RPBE ΔSCF on r²SCAN+rVV10 geometries run on bare W(110), F atom (bonded to 2 W of the surface) of reacted MoF6 (split into F4Mo (on W) and 2 × F (on W)), coverage 0.88 per nm² (remark: not checked against measurements; other products may be lower) finished: core-level F 1s binding-energy shift (relative to F bonded to Mo in gaseous MoF6, after adding the adsorbate-free surface's work function) = -3.83 eV
r²SCAN run on amorphous InGaZnO4 of low density (5.53 g/cm³), In atom (bonded to 4 O; 3.91 Å from the defect) at interstitial H (charge -1; as H on metal; nearest metals Zn at 1.7 Å, In at 1.9 Å, Zn at 3.0 Å, Ga at 3.3 Å and Ga at 3.5 Å) (remark: not checked against measurements; a learned potential made the glass; usually not the lowest form at this charge; without the cell's charged background, about 0.2 eV higher per unit of positive charge; with the core hole its sign may differ) finished: initial-state In 1s binding-energy shift (relative to its element's mean in the defect-free film) = 0.09 eV, initial-state In 1s binding-energy shift (relative to the same atom without the defect) = -0.05 eV
transition-state theory on PBEsol with r²SCAN+rVV10's prefactor run on single Mo adatom on 3% biaxially tensile-strained Ru(0001) (remark: not checked against measurements) finished: rate per path of hopping in the easiest direction (25 °C) = 2400 s⁻¹, rate per path of hopping in the easiest direction (100 °C) = 160000 s⁻¹, rate per path of hopping in the easiest direction (250 °C) = 1.9e+07 s⁻¹, rate per path of hopping in the easiest direction (400 °C) = 2.6e+08 s⁻¹
CCSD(T)//PBE0-D3(BJ) run on gas-phase reaction GaCl2(NHMe) → GaHCl2 + HN=CH2 (remark: not checked against measurements) finished: reaction enthalpy at 298 K = 142.6 kJ/mol
r²SCAN run on NiAl (Pm-3m), cleavage on the (211) plane, cut between atomic planes 1.17 Å apart, with Ni and Al outermost on both sides finished: rigid separation energy (at a rigid opening of 0.15 Å) = 0.125 J/m², rigid separation energy (at a rigid opening of 0.3 Å) = 0.424 J/m², rigid separation energy (at a rigid opening of 0.45 Å) = 0.816 J/m², rigid separation energy (at a rigid opening of 0.6 Å) = 1.242 J/m², rigid separation energy (at a rigid opening of 0.8 Å) = 1.810 J/m², rigid separation energy (at a rigid opening of 1.05 Å) = 2.453 J/m²
scalar-relativistic ωB97M-V run on Se–Tl pair (neutral atoms, isolated), lowest-lying state found, measured from the free-atom dissociation limit (remark: not checked against measurements) finished: interaction energy (0.8 Å apart) = 613.1 eV, interaction energy (0.9 Å apart) = 376.7 eV, interaction energy (1 Å apart) = 233.5 eV
HISS run on alpha-quartz SiO2 (P3_221), Au interstitial, spin magnetic moments of 1 and 0 μB in charge states 0 and -1, respectively, metastable in charge state -1 (remark: one charge is never the lowest (negative U); this method missed its lab check) finished: transition level above valence band (0/-1) = 5.69 eV, transition level below conduction band (0/-1) = 3.28 eV
optB88-vdW//r²SCAN+rVV10 run on Si(100)-(2×1), with one H on each dimer atom, reaction Mo(CO)6 → Mo(CO)5* + CO, 1.18 nm² cell (remark: r2SCAN+rVV10 missed its lab check on barriers) finished: activation barrier (from the adsorbed state) = 1.37 eV, transition-state energy (relative to the separated reactants) = 0.84 eV
r²SCAN+rVV10 run on borosilicate glass (Si30B8O72 model, Si:B = 15:4), reaction B-O + HF → B-F + H-O of one molecule with one B-O bond, in the product formed at one bond taken as typical, 1.36 Å long, attacked B 3-fold coordinated by O, leaving O attached to 1 B and 1 Si at 143° from the bond (remark: the glass is a bond-switching model) finished: Bader charge of the attacked B = 2.44 e, Bader charge of the leaving O = -1.44 e, Bader charge of the molecule's F = -0.86 e, Bader charge of the transferred H = 0.66 e
r²SCAN+rVV10 run on hydroxylated wurtzite ZnO(0001) with 5.6 bridging OH/nm², reaction O-GaEt2* + H2O → O-GaEt(OH)* + C2H6 (co-reactant's ligand exchange; following O-H* + GaEt3 → O-GaEt2* + C2H6; the grafted Ga is bonded to one O and one OH of the surface), 1.08 nm² surface cell (remark: the polar slab has an unscreened field) finished: zero-point correction to the adsorption energy before reaction = 0.14 eV, zero-point correction to the reaction energy (from the separated reactants to the separated products) = 0.10 eV
rev-vdW-DF2 run on the reaction N2* → 2 N* on Al/Ir-terminated IrAl(110) (remark: a much lower path may exist) finished: N-N distance in the transition state (breaking bond) = 2.02 Å, magnitude of the transition state's imaginary frequency (rigid slab) = 290 cm-1, net Bader charge on the adsorbate in the transition state = -2.11 e, zero-point correction to the forward barrier = -0.07 eV
PBEsol on r²SCAN geometries run on Cu_Ru in a-Ru72B28, site average (remark: not checked against measurements; a learned potential made the glass; sites were chosen for an easy hop of the host's atom) finished: barrier to hop into a neighbouring Ru vacancy = 0.41 eV
B2GP-PLYP-D3(BJ)//ωB97X-D3(BJ) run on reaction (CF3)2CHOH(g) + e⁻ → CF3CH(O)CF3⁻(g) + H(g), parent molecule: hexafluoroisopropanol (remark: not checked against measurements) finished: thermochemical threshold energy at 0 K = 1.23 eV
r²SCAN on r²SCAN+rVV10 geometries run on Fe in place of Ti paired with a vacancy of O at the head-to-tail 90° domain wall on (101) in tetragonal PbTiO3, charge +1, defect at (0.5, 0.5, 0.5) and (0.5, 0.5, 0) of the non-polar parent's cell, one defect per 89 Å² of wall (remark: not checked against measurements; the periodic cell distorts the wall's potential step; uncorrected for its images' field, which can attract the wall; a lower bound) finished: highest overall climb for the wall to pass the defect (easier direction) = 0.320 eV, highest overall climb for the wall to pass the defect (harder direction) = 0.458 eV
RPBE on rescaled rev-vdW-DF2 geometries run on single silicon atom substituted into the rhodium lattice 3.7 Å beneath the (100) face (remark: the same calculation in rev-vdW-DF2 missed its lab check on pure metals) finished: substitution energy (Si taken from solid Si, Rh returned to solid Rh) = -1.12 eV
HSE06 run on diamond-cubic Ge (Fd-3m), Zn interstitial, spin magnetic moments of 0 and 1 μB in charge states +2 and +1, respectively (remark: such barriers missed their lab check, and real ones can be far lower) finished: classical capture barrier from the configuration-coordinate curves (hole capture at charge +1) = 0.08 eV, Marcus capture barrier (hole capture at charge +1) = 0.09 eV